Calculations on a sheet of ScIn2Se4 in R-3m (1 layer) with r2SCAN+D3(BJ) yield a mean distance to the nearest neighbour of 2.636 Å, a height between the outermost atoms of 10.55 Å and a lattice constant a of 4.037 Å.
With GGA-PBEsol, we obtain for Mg substituting for Ag in Y5Rh2Ag in Fmmm (1 in 4) a substitution energy of 0.80 eV.
Calculations on the (001) facet of Nb2Cu3O8 in P-1 (17.3 Å film) with r2SCAN+D3(BJ) (remark: not the ground state) yield a largest spin moment on one atom of 0.682 μB.
With GGA-PBEsol, we obtain for Al4Rh3 in R-3m a density of states within about 0.2 eV of the Fermi level of 0.473 states/eV per atom, a shear modulus (Hill average) of 73.35 GPa, a Young's modulus (Hill average) of 192.6 GPa, an elastic constant C11 of 292.9 GPa, an elastic constant C12 of 118.5 GPa and an elastic constant C13 of 111.3 GPa.
Calculations on a substitutional Li impurity at the Cu site (site 5 of 5) in Cu5Pt in Cm (1 in 30) with r²SCAN yield a substitution energy of -0.52 eV.
With HSE, we obtain for a neutral Y vacancy in Al2Ga3Y in P-3m1 (36-atom cell) (remark: doubtful) a density of states within about 0.4 eV of the Fermi level of 0.340 states/eV per atom.
With HSE, we obtain for NiCo3As3S5 in R3 a density of states within about 0.4 eV of the Fermi level of 0.447 states/eV per atom.
With r²SCAN, we obtain for a substitutional Cu impurity at the Ag site (next to 8 Ag and 4 Zn) in ZnAg4 in C2/m (1 in 28) a density of states within about 0.4 eV of the Fermi level of 0.252 states/eV per atom.
Calculations on AuNiAg2 in Cmmm with AM05 yield a computed band gap of 0.00 eV.
With HSEsol, we obtain for a substitutional Ga impurity at the Ge site (site 2 of 3) in Mn6ZrGe6 in P6/mmm (16.7% Ga) (remark: doubtful: the cell isn't fully relaxed) a density of states within about 0.4 eV of the Fermi level of 0.398 states/eV per atom, a spin polarisation near the Fermi level of -16.95 %, a net spin moment of the cell of 20.89 μB and a largest spin moment on one atom of 3.702 μB.
With HSE, we obtain for PbCl2F in I4/mmm (remark: doubtful: the cell and its end members may not have kept one structure) an energy of mixing from PbF3 and PbCl3 in the Fm-3m structure of -9.176 meV/atom.
Calculations on the (100) facet of BeCa2N2 in I4/mmm (3.5 Å film) with GGA-PBEsol yield an electron affinity of 1.41 eV.